Calculated properties

We ran CCSD(T)//ωB97X-D3(BJ) on the gas-phase ion-pair formation e⁻ + MoSF → MoS⁺ + F⁻ + e⁻ (remark: not checked against measurements; some of this molecule's thresholds have a large triples correction; spin-contaminated) and found that its minimum energy thermochemically required for the reaction at 0 K is 9.63 eV. We ran rev-vdW-DF2//r2SCAN+rVV10 on the reaction O-H* + MoO2Cl2 → O-MoO2Cl* + HCl on Mo native oxide, modeled as a-MoO3 with 4.1 OH/nm² (A = 1.46 nm² per cell) (remark: not checked against measurements; one patch of a glass that a learned potential made) and found that its net reaction energy with reactants and products at infinite separation is 0.11 eV. When the reaction [C4H10O3P]* + Ru(PhEt)(Et-chd) → [C4H10O3P]Ru(PhEt)* + Et-chd (Ru(PhEt)(Et-chd) = (1-ethyl-1,4-cyclohexadiene)(ethylbenzene)ruthenium) at a full inhibitor layer of butylphosphonic acid (bound by BuPO3H2 + OH* → PC4H10O3* + H2O; 3.4 per nm²) on amorphous SiO2 film surface with an areal OH density of 4.1/nm² (lateral cell area 1.45 nm², under 10 Pa of gas) is calculated with transition-state theory on HSE06-D3(BJ)//r2SCAN+rVV10 (remark: not checked against measurements; no saddle was found; one patch of a glass that a learned potential made; the products lie above the transition state; the slab has a lower form; with estimated vibrations), the log10 of the net turnover frequency in s⁻¹ at 150 °C, neglecting competing reactions is -28.6, the log10 of the net turnover frequency in s⁻¹ at 250 °C, neglecting competing reactions is -22.3 and the log10 of the net turnover frequency in s⁻¹ at 350 °C, neglecting competing reactions is -18.1. We ran ωB97M(2)//PBE0-D3(BJ) on the gas-phase reaction SiH2Br2 → SiH2Br + Br (remark: not checked against measurements) and found that its ΔH_298K of reaction is 387.2 kJ mol⁻¹. We ran harmonic transition-state theory on rev-vdW-DF2 on the reaction Ti(CH3NCH2)(N(CH3)2)* → Ti(N(CH3)2)* + CH3NCH2* on N/Ti-terminated TiN(100) (remark: this method missed its lab check on barriers) and found that its 200 °C forward rate constant, log10(k/s⁻¹) is -8.5, its 300 °C forward rate constant, log10(k/s⁻¹) is -4.6, its 400 °C forward rate constant, log10(k/s⁻¹) is -1.9 and its log₁₀(k_−1/s⁻¹), reverse step, per site with θ = 1 for each reacting adsorbate, T = 300 °C is 12.8. When a slab model of the monoclinic Hf0.5Zr0.5O2 (-111) surface (P21/c, free-standing, 6 cation layers) (Hf and Zr in alternate planes, bare, doped with 1 Sr for Hf and 1 O vacancy per 44 Å² cell, dopants in the second cation layer) is calculated with r2SCAN on r2SCAN+rVV10 geometries (remark: not checked against measurements; includes a move of the O vacancy to the surface), the energy of solution of rock-salt SrO with formation of monoclinic HfO2 is 0.901 eV per Sr and the change in E_vac(dopant side) − E_vac(far side) due to doping is -0.62 eV. We ran DD-PBE0 on N on O's site in amorphous InGaZnO4 of low density (4.75 g/cm³) (mean over sites, Fermi level at the conduction band minimum, against ½N2 and ½O2) (remark: a learned potential made the glass; not checked against measurements, and a related check on crystals missed; a single hole may be bound too weakly) and found that its formation energy in charge state 0 is 4.64 eV. We ran transition-state theory with Eckart tunneling on PBE0-D3(BJ)//ωB97X-D3(BJ) on the homogeneous gas-phase protolytic reaction between MoO2I2 and HCOOH producing MoO2(HCOO)I and HI (remark: the same calculation in ωB97M-V missed its lab check on rates) and found that its log10 rate constant (cm3 molecule-1 s-1, 100 °C, high-P limit) is -21.9, its log10 rate constant (cm3 molecule-1 s-1, 200 °C, high-P limit) is -20.3, its log10 rate constant (cm3 molecule-1 s-1, 300 °C, high-P limit) is -19.3 and its log10 rate constant (cm3 molecule-1 s-1, 400 °C, high-P limit) is -18.5.